First-principles data

CH<sub>3</sub>C(CH<sub>2</sub>)C(CH<sub>3</sub>)CH<sub>3</sub>_ads on ruthenium (10-11); r2SCAN+rVV10//rev-vdW-DF2 (remark: the same calculation in rev-vdW-DF2 missed its lab check); ΔE<sub>form</sub> (ref. CH<sub>4</sub>(g) and H<sub>2</sub>(g)): 3.33 eV